First-principles data

HSE run on regular Si-Si bond with added H and F near the interface of SiO2 on Si0.75Ge0.25(001) strained to Si, 1.6 Å into the Si0.75Ge0.25 from interface 1 (remark: one site in one model; one charge is only metastable; the passivant doesn't stay bonded at the defect; the defect moves or rebonds away from this site; this method missed its lab check) finished: Fermi level position above the Si0.75Ge0.25 VBM where the stable charge state changes between +2 and +1 = -0.82 eV